First-principles data

[r2SCAN+rVV10] Pd (001)/CaZrO3 (001) interface: spacing = 1.92 Å
[r2SCAN+rVV10] ScAl3N4 (010) [Cm] [wurtzite (11-20)] with a MgGeN2 (010) [Pna21] overlayer: work of separation = 4.11 J/m², shortest distance across = 1.87 Å, interface dipole = 0.53 eV
[r2SCAN+rVV10] FeSn (0001) [P6/mmm] with a NbRh3 (111) [Pm-3m] overlayer: work of separation = 4.54 J/m², shortest distance across = 2.62 Å, contact potential = 0.45 eV
[r2SCAN with HSE06 band edges] Tb/AlGaSb2 (110) contact (remark: this method failed a lab check: a barrier's change between two contacts on one III–V crystal; this method failed a lab check: a barrier's change between two nitrides or other such compounds on Si or Ge; 4f levels left out): electron barrier = 0.32 eV, hole barrier = 0.53 eV
[r2SCAN+rVV10] Bi4Ge3O12 (110) [I-43d] with an Ir (110) [Fm-3m] overlayer (remark: this method failed a lab check: work of separation): work of separation = 1.87 J/m²
[r2SCAN+rVV10 with dielectric-dependent hybrid r2SCAN band edges] InGaAs2 (100) [P-4m2] [zincblende (110)]/Ge (110) [Fd-3m] heterojunction (remark: not checked against measurements): valence offset (film less substrate) = -0.46 eV, conduction offset (film less substrate) = -0.49 eV
[r2SCAN meta-GGA] crystalline VN deposited on HfO2, with 2 interfacial O atoms per nm² (remark: a learned potential made the glass; this method failed its lab check): effective work function = 4.751 eV
[r2SCAN+rVV10 with HSE06 band edges] R3m RbIO3(11-20) on Pna21 CdP2(100): valence offset (film less substrate) = -2.28 eV, conduction offset (film less substrate) = -0.81 eV